Calculated properties

Calculations on I-42d ZnSnSb$_{2}$(110) deposited on P-4m2 CdZnTe$_{2}$(112) [zincblende (110)], fit 2 with r2SCAN+rVV10 (remark: not checked against measurements) yield a valence band lineup (ZnSnSb$_{2}$ measured from CdZnTe$_{2}$) of 0.68 eV and a conduction band lineup (ZnSnSb$_{2}$ measured from CdZnTe$_{2}$) of -0.39 eV.
With r2SCAN with HSE06 band edges, we obtain for the SiGe(100)/VSi$_{2}$ interface a φ$_{Bn}$ of 0.72 eV and a φ$_{Bp}$ of 0.31 eV.
With HSE06 + spin-orbit coupling, we obtain for the junction between Mg$_{0.3125}$Zn$_{0.6875}$O and ZnO on a (0001) GaN substrate a conduction band lineup (ZnO measured from Mg$_{0.3125}$Zn$_{0.6875}$O) of -0.439 eV, a calculated band gap E$_{g}$ of Mg$_{0.3125}$Zn$_{0.6875}$O of 3.141 eV and a calculated band gap E$_{g}$ of ZnO of 2.459 eV.
Calculations on the Si(111)/Rh$_{2}$Si interface, with interfacial H with r2SCAN yield an interfacial energy σ of 0.26 J/m².
With r2SCAN+rVV10, we obtain for Tl(0001) bonded to MgO(110) (rock salt structure) (remark: this method failed a lab check: a work of adhesion's change between two substrates) an interfacial work of separation of 0.90 J/m², an adhesion work (no more than twice the surface energy of the metal) of 0.90 J/m² and an equilibrium wetting angle θ$_{eq}$ of 22 °.
With r2SCAN+rVV10, we obtain for Pm-3m TmIn3(110) on I-42d CuInSe2(110) a shortest interatomic distance across the interface of 2.68 Å and an interface dipole potential of -0.92 eV.
Calculations on the amorphous Si$_{3}$N$_{4}$/GaSb interface with r2SCAN (remark: a learned potential made the glass; this method failed its lab check) yield a dielectric layer mass density of 2.773 g/cm^3 and a relative permittivity of the insulating film at optical frequencies of 3.871.
With r2SCAN+rVV10, we obtain for Pm-3m MgAg(100) on I41/amd Mg2NF(001) a shortest interatomic distance across the interface of 2.35 Å and an interface dipole potential of 1.13 eV.
With r2SCAN+rVV10, we obtain for R-3m RbNdO$_{2}$(10-14) on a P-4m2 Ga$_{2}$AsP(112) [zincblende (110)] substrate an interfacial work of separation of 0.60 J/m², a shortest interatomic distance across the interface of 1.84 Å and an interface dipole potential of -2.14 eV.
Calculations on P3$_{2}$21 SiO$_{2}$(10-10) on a P-6m2 WC(11-20) substrate with r2SCAN+rVV10 (remark: an idealized interface; this method failed its lab check) yield an inverse interfacial capacitance density at fixed ionic positions of -2.4 m²/F and a clamped-ion EOT penalty of -0.8 Å.
Calculations on Pnma Co$_{2}$Si(001) on a P6$_{3}$/mmc MoSe$_{2}$(0001) substrate with r2SCAN+rVV10 (remark: this method failed a lab check: work of separation) yield an interfacial work of separation of 0.81 J/m².
Calculations on the Si(100)/Ta$_{2}$Si interface, with interfacial Cl with r2SCAN with HSE06 band edges (remark: this method failed its lab check) yield a φ$_{Bn}$ of 0.33 eV and a φ$_{Bp}$ of 0.79 eV.
With r2SCAN with HSE06 band edges, we obtain for the Si(111)/Er$_{3}$Si$_{5}$ interface, with interfacial As (remark: this method failed its lab check; 4f levels left out) a φ$_{Bn}$ of 0.15 eV and a φ$_{Bp}$ of 0.97 eV.
With r2SCAN+rVV10, we obtain for Pt(111) bonded to BaSO$_{4}$(100) (baryte structure) an interfacial spacing d of 2.20 Å.
Calculations on P4/nmm BaHfN$_{2}$(001) on an I-42d CuPN$_{2}$(101) substrate with r2SCAN+rVV10 yield an interfacial work of separation of 1.72 J/m², a shortest interatomic distance across the interface of 1.84 Å and an interface dipole potential of -3.50 eV.
Calculations on Pm-3m CoAl(110) on Pmc21 InGaN2(100) [wurtzite (11-20)] with r2SCAN+rVV10 yield a shortest interatomic distance across the interface of 2.05 Å and an interface dipole potential of 0.19 eV.
Calculations on P4/mmm BaNb$_{7}$O$_{9}$(001) on a Pa-3 PtP$_{2}$(100) substrate with r2SCAN+rVV10 (remark: this method failed a lab check: work of separation) yield an interfacial work of separation of 1.67 J/m².
Calculations on Te in place of Si at the interface of TiSi(101) on Si(001) (1.69×10¹⁴ per cm²) with HSE06 (remark: a nearly equal site gives another shift; a lone dopant may differ; an idealized interface; the same calculation in r2SCAN failed its lab check) yield a relative energy E$_{rel}$ on an interior Si lattice site (main interface site taken as zero) of 1.41 eV, an E$_{rel}$ (substitutional, Si atomic layer 3, main interface site = 0) of 0.74 eV, a substitutional impurity energy in the second atomic plane of silicon, referenced to the principal interface site of 0.19 eV, an energy on the Si site in the first atomic layer of TiSi relative to the main interface site of 0.00 eV and an energy change on moving the impurity from the main interface site to the Si site in the bulk of TiSi of 1.61 eV.
Calculations on R-3c Al2O3(0001) on Fm-3m Rh(111) with r2SCAN+rVV10 (remark: an idealized interface; this method failed its lab check) yield an inverse interface capacitance with both electronic and lattice screening of -1.3 m²/F and an added EOT (electronic + ionic response) of -0.5 Å.
Calculations on the diamond(110)/Gd$_{3}$Si$_{5}$ interface with r2SCAN yield an interfacial energy σ of 3.47 J/m².
Calculations on Fm-3m Cs2SnCl6(110) on P2/c Lu2WO6(001) with r2SCAN+rVV10 with HSE06 band edges yield a valence band lineup (Cs$_{2}$SnCl$_{6}$ measured from Lu$_{2}$WO$_{6}$) of -1.11 eV and a conduction band lineup (Cs$_{2}$SnCl$_{6}$ measured from Lu$_{2}$WO$_{6}$) of -1.94 eV.
With r2SCAN+rVV10, we obtain for P-42$_{1}$m BaS$_{3}$(100) on a P4$_{3}$2$_{1}$2 Cu$_{2}$S(102) substrate an interfacial work of separation of 0.68 J/m², a shortest interatomic distance across the interface of 2.27 Å and an interface dipole potential of -0.50 eV.
Calculations on Pnma Ca2Ge(001) on F-43m ZnSe(111)A with r2SCAN+rVV10 yield an interfacial work of separation of 1.20 J/m², a shortest interatomic distance across the interface of 2.43 Å and an interface dipole potential of -1.03 eV.
Calculations on amorphous Si0.8Zr0.2O2 on monolayer MoS2 with r2SCAN with hybrid band edges (remark: a learned potential made the glass; this method failed its lab check) yield a conduction band lineup (Si$_{0.8}$Zr$_{0.2}$O$_{2}$ measured from MoS$_{2}$) of 2.997 eV and a valence band lineup (MoS$_{2}$ measured from Si$_{0.8}$Zr$_{0.2}$O$_{2}$) of 3.896 eV.
With r2SCAN, we obtain for the GaP(100)/Sc$_{3}$In interface an interfacial energy σ of -1.82 J/m².
Calculations on I-42d MgSiAs2(110) on I-42d AgGaSe2(110), fit 2 with HSE06 (remark: this method missed its lab check) yield a valence band lineup (MgSiAs$_{2}$ measured from AgGaSe$_{2}$) of 0.25 eV and a conduction band lineup (MgSiAs$_{2}$ measured from AgGaSe$_{2}$) of 0.60 eV.
With HSE06 + spin-orbit coupling, we obtain for the junction between In$_{0.1875}$Al$_{0.625}$Ga$_{0.1875}$N and Al$_{0.125}$Ga$_{0.875}$N on a (10−10) GaN substrate (remark: this method failed a lab check: barrier for holes) a valence band lineup (In$_{0.1875}$Al$_{0.625}$Ga$_{0.1875}$N measured from Al$_{0.125}$Ga$_{0.875}$N) of -0.208 eV.
With r2SCAN+rVV10 with HSE06 band edges, we obtain for P-3m1 Cs$_{2}$PtC$_{2}$(10-10) deposited on Pnma LaScO$_{3}$(100) a valence band lineup (Cs$_{2}$PtC$_{2}$ measured from LaScO$_{3}$) of 3.79 eV and a conduction band lineup (Cs$_{2}$PtC$_{2}$ measured from LaScO$_{3}$) of -0.53 eV.
Calculations on Te_Si substitutional impurity at the NiSi(001)∥Si(001) interface (1.12×10¹⁴ atoms/cm²) with r2SCAN (remark: a nearly equal site gives another shift; an idealized interface; this method failed its lab check) yield a ΔSBH for electrons (doped − undoped) of -0.16 eV.
Calculations on the junction between In$_{0.125}$Al$_{0.25}$Ga$_{0.625}$Sb and GaSb on a (001) InAs substrate with HSE06 + spin-orbit coupling yield a conduction band lineup (GaSb measured from In$_{0.125}$Al$_{0.25}$Ga$_{0.625}$Sb) of -0.173 eV, a valence band lineup (In$_{0.125}$Al$_{0.25}$Ga$_{0.625}$Sb measured from GaSb) of -0.056 eV, a calculated band gap E$_{g}$ of In$_{0.125}$Al$_{0.25}$Ga$_{0.625}$Sb of 0.838 eV and a calculated band gap E$_{g}$ of GaSb of 0.610 eV.
Calculations on F-43m CdSe(110) deposited on F-43m InP(110) with r2SCAN+rVV10 with dielectric-dependent hybrid r2SCAN band edges (remark: this method missed its lab check) yield a conduction band lineup (CdSe measured from InP) of -0.40 eV.
Calculations on I4/mmm Ba$_{2}$ZrO$_{4}$(110) deposited on P-4m2 CdZnTe$_{2}$(100) [zincblende (110)] with r2SCAN+rVV10 with HSE06 band edges yield a valence band lineup (Ba$_{2}$ZrO$_{4}$ measured from CdZnTe$_{2}$) of -1.91 eV and a conduction band lineup (Ba$_{2}$ZrO$_{4}$ measured from CdZnTe$_{2}$) of 1.17 eV.